Computed values

When Cu3Co3Ni4 (P4mm, tetragonal) is calculated with WC, the calculated E_gap is 0.00 eV.
When InAl5 (C2/m) (+3% uniaxial strain along [001]) is calculated with SevenNet-l3i5 (machine-learned potential), the strain energy is 1.553 meV atom⁻¹ and the uniaxial stress σ (positive in tension) is 0.736 GPa.